Computed values

r2SCAN+rVV10 gives the band of the antisymmetric Hf-Cl stretch of Cl bonded to Hf (one mode per cell) at the reacting site after the step Sn-O-H* + HfCl4 → Sn-O-HfCl3* + HCl (earlier: SnCl4 binds at O-H and loses Cl as HCl, then H2O replaces the grafted group's Cl with OH, releasing HCl (three times)) on α-cristobalite SiO2(101) with 4.9 single silanols per nm² (1.6 nm² cell) (remark: such values missed their lab check in r2SCAN+rVV10; the product may have lower forms; less sure, as it couples to atoms that were held) a harmonic normal-mode frequency of 317 cm⁻¹.